Computed values

r²SCAN+rVV10 gives K<sub>4</sub>Se<sub>2</sub>SnTe<sub>2</sub> (space group #62) a gap slope with pressure of -37.8 meV/GPa, a theoretical gap slope with log volume of 0.55 eV, a theoretical least direct gap slope with log volume of 0.55 eV and a hydrostatic bulk modulus of 14.5 GPa.
Experiment gives MoO4Sr (I41/a) a bulk modulus of 73 GPa. r²SCAN predicts that MoO<sub>4</sub>Sr (space group #12) has a gap slope with pressure of -5.9 meV/GPa, a theoretical gap slope with log volume of 0.27 eV, a theoretical least direct gap slope with log volume of 0.21 eV and a hydrostatic bulk modulus of 45.8 GPa.
r²SCAN gives Co<sub>3</sub>Hf<sub>2</sub>Sc (space group #164) a magnetisation of 0.26 T and a spin polarisation at Fermi level of 69 %.
r²SCAN+rVV10 predicts that CdH<sub>10</sub>C<sub>8</sub>O<sub>12</sub> (space group #2) has a bulk modulus of 31 GPa.
r²SCAN+rVV10 predicts that C15 Bi<sub>2</sub>K has a formation energy of -0.4 eV per atom.
HSE gives BaCa<sub>2</sub>O<sub>8</sub>V<sub>2</sub> (space group #148) a theoretical band gap of 5.4 eV.
Measurements on Cr2Zr (C15, Fd-3m) find a bulk modulus of 162 GPa. r²SCAN gives Cr<sub>2</sub>Zr (space group #141) a log moment slope with log volume of 1.87 and a hydrostatic bulk modulus of 83.9 GPa.
In experiments on FeNaO4P (Pnma), the density is 3.66 g/cm³ (maricite, measured specific gravity, natural mineral). r²SCAN+U gives maricite-type FeNaO<sub>4</sub>P an energy above hull of 7 meV/atom and a density of 3.60 g/cm³.
r²SCAN+rVV10 gives Cs<sub>2</sub>O<sub>2</sub>Sn (space group #19) a theoretical least direct gap with spin-orbit coupling of 2.31 eV.
r²SCAN predicts that Hf<sub>6</sub>MnPt<sub>2</sub> (space group #38) has a nearest neighbours (Hf–Mn) of 2.53 Å and a nearest neighbours (Hf–Pt) of 2.75 Å.
r²SCAN predicts that Pd9Cu2Sn (space group P4/mmm) has a permittivity at 633 nm (ε1) of -12 and a permittivity at 633 nm (ε2) of 18.
r²SCAN predicts that YAg (space group Pnma) has an electrons per atom (filled shells, Y 4d) of 2.1, a band centre from the Fermi level (filled shells, Y 4d) of -1.78 eV, an electrons per atom (filled shells, Ag 4d) of 9.7 and a band centre from the Fermi level (filled shells, Ag 4d) of -5.43 eV.
r²SCAN+U gives FeGaLi<sub>2</sub>O<sub>4</sub> (space group #10) a nearest neighbours (Ga–O) of 2.00 Å, a nearest neighbours (Fe–O) of 2.03 Å and a nearest neighbours (Li–O) of 2.13 Å.
r²SCAN+U gives Ni<sub>3</sub>O<sub>12</sub>Pd<sub>4</sub>Sr (space group #204) a nearest neighbours (Ni–O) of 1.95 Å, a nearest neighbours (Pd–O) of 2.01 Å and a nearest neighbours (Sr–O) of 2.70 Å.
r²SCAN gives AlFeNiTa (space group #216) a volume of 13 Å³ per atom.
r²SCAN shifted to the HSE06 gap predicts that AgF<sub>5</sub>Tl (space group #71) has a refractive index at long wavelengths of 1.77, an electronic permittivity of 3.13, a refractive index at 589 nm of 1.94, a birefringence at long wavelengths of 0.249, a birefringence at 589 nm of 0.378 and an onset of direct absorption at 1 per μm of 2.73 eV.
r²SCAN gives La6PdAu2N (space group P21/c) a states at the Fermi level per eV per atom of its element (La 5d) of 0.93, a states at the Fermi level per eV per atom of its element (La 4f) of 0.088, a states at the Fermi level per eV per atom of its element (Pd 4d) of 0.11, a states at the Fermi level per eV per atom of its element (Au 5d) of 0.058 and a states at the Fermi level per eV per atom of its element (N 2p) of 0.077.
r²SCAN predicts that Al<sub>3</sub>Y<sub>5</sub> (space group #193) has a formation energy of -0.3 eV per atom.
r²SCAN+rVV10 gives BaLaAgS3 (space group C2/m) a volume of 26 Å³ per atom.
r²SCAN+U+rVV10 shifted to the HSE06 gap gives Ni(UO2)2(AsO4)2·12H2O (space group P-1) a refractive index at long wavelengths of 1.60, an electronic permittivity of 2.56, a refractive index at 589 nm of 1.62, a birefringence at long wavelengths of 0.083, a birefringence at 589 nm of 0.082 and a Abbe number of 50.
r²SCAN predicts that Cr<sub>3</sub>MnTa<sub>4</sub> (space group #123) has a log moment slope with log volume of 3.59 and a hydrostatic bulk modulus of 217 GPa.
r²SCAN gives Cu<sub>2</sub>InO<sub>4</sub>Sc (space group #164) a distance to the next valence band of 0.00 eV.
r²SCAN predicts that AuCaGaIn (space group #36) has an electrons per atom (filled shells, Ga 4s) of 1.3, a band centre from the Fermi level (filled shells, Ga 4s) of -6.32 eV, an electrons per atom (filled shells, Ga 4p) of 2.6 and a band centre from the Fermi level (filled shells, Ga 4p) of -2.92 eV.
r²SCAN predicts that As<sub>3</sub>Ca<sub>5</sub>O<sub>14</sub> (space group #176) has an electrons per atom (filled shells, As 4s) of 0.5, a band centre from the Fermi level (filled shells, As 4s) of -9.31 eV, an electrons per atom (filled shells, As 4p) of 1.2, a band centre from the Fermi level (filled shells, As 4p) of -5.87 eV, an electrons per atom (filled shells, O 2p) of 5.0 and a band centre from the Fermi level (filled shells, O 2p) of -3.71 eV.